Simulation summary

[PBEsol] PdCo (P3m1, #156), iridium on the cobalt site (site 3 of 3), 16.7% Ir-doped: DOS near EF (about ±0.4 eV) = 1.126 states/eV per atom, spin polarization near the Fermi level = -46.01 %, net magnetic moment of the simulation cell (spin only) = 11.4 μB, largest on-site spin moment = 1.995 μB
[HSE06+D3(BJ)] NaH2I (P2_1/m, #11): calculated widest gap in the density of states around EF = 5.648 eV, calculated energy gap between occupied and unoccupied states = 5.648 eV
[HISS] NiCo5S8 (I-4m2, #119): DOS near EF (about ±0.4 eV) = 0.288 states/eV per atom
[r2SCAN] Co4IrFe (Pmmm, #47) (remark: not the ground state): net magnetization = 1.79 μB per atom
[v2-sregTM] Nb2Ta2CN3 (Cm, #8): DOS near EF (about ±0.4 eV) = 0.305 states/eV per atom
[SOGGA11] NiCoRu (I4mm, #107): DOS near EF (about ±0.4 eV) = 1.539 states/eV per atom, spin polarization near the Fermi level = -5.11 %, largest on-site spin moment = 0.589 μB
[r2SCAN] hcp ruthenium (P6_3/mmc, #194), substitutional zinc atom, 1 of 36 replaced: substitution energy E_sub = 0.48 eV
[HSE06] HgAg2GeSTe3 (Cm, #8): average volume per atom = 30.2 Å3/atom
[HSE06] LiF2H (R-3m, #166): calculated VBM–CBM gap = 10.59 eV
[HSE06] InK2CsBr4 (I4/mmm, #139) (remark: doubtful: the cell and its end members may not have kept one structure): E_mix (ref. K3InBr4 and Cs3InBr4, both I4/mmm) = 16.59 meV/atom
[PBEsol] Rh2SrBa3H10 (Pmm2, #25): electron effective mass = 0.73 mₑ
[rev-vdW-DF2] Sn4PdPt (P4/mmm, #123): DOS near EF (about ±0.4 eV) = 0.388 states/eV per atom
[PBEsol] Pt4Ni5PdCu2 (I4mm): average volume per atom = 12.6 Å3/atom
[r2SCAN] Al3W (Pmm2, #25): DOS near EF (about ±0.4 eV) = 0.312 states/eV per atom
[HSE06] Co2La3Ge4 (C2/m, #12), silicon on the germanium site (3-fold site), 1 of 12 replaced (remark: doubtful: it includes the strain energy of another functional's geometry): substitution energy E_sub = -0.14 eV
[TM] Al5NiTi (P4/mmm, #123): DOS near EF (about ±0.4 eV) = 0.472 states/eV per atom
[r²SCAN+D3(BJ)] Sb2SnSe5 (P1, #1), neutral antimony monovacancy (site 1 of 2), 32-atom supercell: net magnetic moment of the simulation cell (spin only) = 1 μB, largest on-site spin moment = 0.346 μB
[r²SCAN+SOC] TlKCl2 (R3m, #160) (remark: doubtful: it includes the strain energy of another functional's geometry): E_f = -1.64 eV atom⁻¹
[SevenNet-0 (machine-learned potential)] aluminum niobate (AlNbO4) (C2/c, #15): bulk modulus B = 215 GPa
[OFR2] MgLa3Al2 (P-3m1): DOS near EF (about ±0.4 eV) = 0.758 states/eV per atom
[B3LYP] Sb3Te2S (P-3m1, #164): calculated energy gap between occupied and unoccupied states = 0.032 eV
[SevenNet-0 (machine-learned potential)] AlSc3Ge2Se2 (I4/mmm, #139): E_f = -0.97 eV atom⁻¹
[HSE06] ordered In0.2Al0.8N (Imm2, #44), neutral aluminum interstitial, 50-site supercell, all Δμ = 0 relative to the elemental phases (remark: doubtful: it includes the strain energy of another functional's geometry): energy of formation = 5.50 eV
[r2SCAN] CoNiCuAl3 (P4mm), (110) surface, 6.1 Å film (remark: doubtful: it includes the strain energy of another functional's geometry): specific surface energy = 1.78 J/m2
[PBEsol] MoSi2-type PdTi2, molybdenum on the titanium site, 1 of 18 replaced: DOS near EF (about ±0.4 eV) = 0.854 states/eV per atom
[HLE17] SbSeO (C2), sheet, 2 layers: E_vac − E_VBM = 6.51 eV
[r²SCAN-L] NbNiCuAl (F-43m), neutral Al-on-Nb antisite, 32-atom cell, from the pure elements (remark: doubtful: it includes the strain energy of another functional's geometry): energy of formation = -0.76 eV
[OFR2] Au5Ca (P6/mmm, #191) (remark: doubtful): DOS near EF (about ±0.4 eV) = 0.370 states/eV per atom
[HSE06] rutile tin dioxide: electron effective mass = 0.23 mₑ; vs observed: electron mass = 0.3 m_e (density-of-states)
[r²SCAN+SOC] ZnScY2 (110) (P4mm, #99), 9.7 Å thin film: electron work function = 3.08 eV
[PBEsol] Al8Ni (I4/mmm, #139), neutral aluminum monovacancy (next to 10 Al and 2 Ni), 27-atom supercell (remark: doubtful): DOS near EF (about ±0.4 eV) = 0.462 states/eV per atom
[r2SCAN] Co6Mn5Si (001) (Immm, #71), 17.8 Å thin film: specific surface energy = 2.69 J/m2